Simulation summary

r²SCAN predicts that BaMnCuP2 [Cmme] has a density of 5.28 g/cm³, a cohesive energy of 4.03 eV/atom and a states at Fermi level of 0.477 per eV per atom.
r²SCAN gives B1 Co2 Li1 S4 [I-4] a theoretical least direct gap of 0.97 eV.